| compound | space group | case | theory | remark | result |
|---|---|---|---|---|---|
| Mo3Si | Pm-3n | (210) surface, outer planes as cut: Mo4Si/Mo/Si/Mo at depths of 0.0/0.5/1.1/1.6 Å | rev-vdW-DF2 | not checked against measurements | surface energy σ (at mid-range chemical potentials) 3.18 J m⁻²; surface energy σ (Si-poor limit) 3.17 J m⁻²; surface energy σ (Si-rich limit) 3.20 J m⁻² |
| CoSi | P2₁3, #198 | (201)-oriented surface, outer planes as cut: Co/Si/Si/Si at depths of 0.0/0.2/0.4/0.8 Å | RPBE//rev-vdW-DF2 | not checked against measurements | surface energy σ (at mid-range chemical potentials) 2.12 J m⁻² |
| freestanding (101)-oriented HfO₂ thin film 8 cation layers thick, cut from the ferroelectric orthorhombic Pca2_1 phase | - | polar axis c, with 1 × (O replaced by N on the positive face and H⁺ added on the negative face) per 36 Å² cell | r²SCAN+rVV10 | not checked against measurements | surface energy σ (mean of both faces, relative to the crystal and free NH3 and H2O at 0 K) 2.36 J m⁻²; total energy referenced to the monoclinic (P21/c) bulk crystal and isolated NH₃ and H₂O at T = 0 K 713.7 meV per cation; E(parent bulk) − E(monoclinic P21/c bulk) 44.8 meV per cation; ΔE_rxn per surface charge pair for bare slab + NH₃ → modified slab + H₂O -0.063 eV |
| wurtzite ZnO (11-20) slab model (space group P63mc, 8 cation layers, no substrate) | - | bare | PBEsol on r²SCAN+rVV10 geometries | not checked against measurements | surface energy σ (mean of both faces) 1.05 J m⁻²; energy referenced to the bulk hexagonal wurtzite (P63mc) crystal 237.8 meV per cation; absolute value of the vacuum-level discontinuity across the film 0.01 eV |
| ZrAl₃ | I4/mmm, #139 | (101)-oriented surface, outer planes as cut: Al/Al/Al/Al at depths of 0.0/0.5/1.0/1.5 Å, number 2 by rising energy of 2 such terminations, which differ deeper down, axes: 4.0 × 4.0 × 17.3 Å | rev-vdW-DF2 | not checked against measurements | surface energy σ (at mid-range chemical potentials) 1.76 J m⁻²; surface energy σ (Al-poor limit) 1.89 J m⁻²; surface energy σ (Al-rich limit) 1.64 J m⁻² |
| freestanding (011)-oriented Hf₀.₅Zr₀.₅O₂ thin film 6 cation layers thick, cut from the ferroelectric orthorhombic Pca2_1 phase | - | polar axis c, Hf and Zr in alternate planes, 1×2 cell, with 1 × (O²⁻ added on the positive face and O²⁻ taken off on the negative face) per 75 Å² cell | r²SCAN on r²SCAN+rVV10 geometries | not checked against measurements | surface energy σ (mean of both faces) 1.63 J m⁻²; energy difference E − Em (m: bulk monoclinic P21/c phase) 689.3 meV per cation; E(parent bulk) − E(monoclinic P21/c bulk) 54.6 meV per cation; energy change relative to the bare film per pair of surface charges added (negative = favorable) -2.166 eV; vacuum level difference between the polar faces (positive minus negative) 0.28 eV |
| a free-standing (-201) film of 6 cation layers cut from β (C2/m) Ga2O3 | - | indexed on a 12.2 × 3.0 × 5.8 Å cell, 2×1 cell, with 2 HF taken up on each face per 45 Å² cell | one-shot HSE06 on r²SCAN+rVV10 orbitals and geometries | not checked against measurements | surface energy σ (mean of both faces, relative to the crystal and free HF at 0 K) -0.19 J m⁻²; energy relative to the bulk β (C2/m) phase and free HF at 0 K -45.2 meV per cation; binding energy per adsorbed HF relative to the pristine film (negative for favorable binding) -1.595 eV |
| T-phase (P42/nmc) ZrO₂ (101) film with 5 layers of metal ions and vacuum on both sides | - | indexed on a 3.6 × 3.6 × 5.2 Å cell, with 1 × (O added as a peroxide) on each face per 45 Å² cell | PBEsol on r²SCAN+rVV10 geometries | not checked against measurements | surface energy σ (mean of both faces, relative to the crystal and free O2 at 0 K) 1.14 J m⁻²; total energy referenced to the bulk monoclinic (P21/c) crystal and isolated O₂ molecules at T = 0 K 401.8 meV per cation; E(parent bulk) − E(monoclinic P21/c bulk) 78.7 meV per cation; adsorption energy per O atom as peroxide, relative to the bare film and O₂ (negative if favorable) -0.149 eV; absolute value of the vacuum-level discontinuity across the film 0.00 eV |